DFT results

compound; space group; system; method; remark; heat of formation [eV per atom]
TaTiNb2O8; Pmmm; -; LAK; doubtful: it includes the strain energy of another functional's geometry; -2.93
SrGa2Al2; C2/m; -; PBE; doubtful: it includes the strain energy of another functional's geometry; -0.32
Mo2Se3Te; Cm; -; PET-OMat-S+D3(BJ) (machine-learned potential); -; -0.57
Bi2Sb2SSe5; Pm; -; PBE+D3; doubtful: it includes the strain energy of another functional's geometry; -0.35
SnGe2N4; P2_1/m; -; PET-OMAD-S (machine-learned potential); -; -0.03
NaLi3AgCl3Br2; Imm2; -; PET-MAD-S 1.6 (machine-learned potential); -; -1.69
Cd5ZnO6; C2/m; -; PBE; -; -1.02
In6Ga2P6AsSb; Cm; -; PBE; -; -0.23
BiSbTe3; C2/m; -; PBE+D3; doubtful: it includes the strain energy of another functional's geometry; -0.19
BiSbSe2Te; R3m; sheet, 1 layer; PET-OMat-S+D3(BJ) (machine-learned potential); -; -0.18
Ti2NbN3; I4/mmm; -; PBEsol; -; -1.71
Ti4C2Te3Se; Amm2; -; PET-MAD-S 1.6 (machine-learned potential); doubtful: it includes the strain energy of another functional's geometry; -0.68
SnGeS2Se2; Pm; sheet, 1 layer; PBE+D3(BJ); -; -0.24
BiInSe3; P21/m; sheet, 1 layer; PBE+D3(BJ); -; -0.38
WMoS2Te2; Pm; -; optB88-vdW; doubtful: it includes the strain energy of another functional's geometry; -0.55
In4Sb3As; P-43m; -; PBE+D3(BJ); -; -0.08